compound & symmetry & method & remark & result \\
\hline
(NH$_4$)$_2$S & Fm$\bar{3}$m & HSE06 & - & calculated minimum direct energy gap 5.01 eV; calculated band gap in the presence of spin-orbit coupling 4.51 eV \\
Sr$_2$Cu$_3$ & P$\bar{3}$m1 & r²SCAN+rVV10 & metallic, and in good metals electrons carry most of the heat & Pugh's ratio B/G 2.19; longitudinal sound velocity v$_L$ 3.55 km/s; shear sound velocity 1.89 km/s; mean sound velocity v$_m$ 2.11 km/s; θ$_{Debye}$ 211 K; theoretical minimum κ$_L$ 0.46 W/mK \\
Ta$_4$RhC$_2$ & Cmcm & r2SCAN & - & optical reflectivity R at 450 nm 47 %; optical reflectivity R at 550 nm 53 %; optical reflectivity R at 633 nm 57 %; optical reflectivity R at 650 nm 57 % \\
Y2IrZn16 & R3m & r2SCAN & - & hyperbolic window width 0.00 eV; average interband contribution to Im(ε) in the 800–2500 nm range 56 \\
C$_9$H$_{17}$NO$_6$ & P2$_1$ & r²SCAN+rVV10 shifted to the HSE06 gap & - & n$_∞$ 1.59; optical permittivity ε$_{opt}$ 2.53; n(589 nm) 1.60; birefringence Δn at long wavelengths 0.044; optical birefringence at 589 nm 0.046; ν$_d$ 69 \\
Co(SO$_4$)F & P$\bar{1}$ & HSE06 & - & calculated E$_g$ 2.64 eV \\
Mg$_6$GaBi$_3$ & Pbam & r²SCAN+rVV10 & - & DOS at the Fermi level 0.17 per eV per atom \\
CuCrHfS4 & Imma & r2SCAN & - & electron effective mass along the b axis 0.25 m_0; electron effective mass along a 0.35 m_0; electron effective mass along [001] 0.74 m_0 \\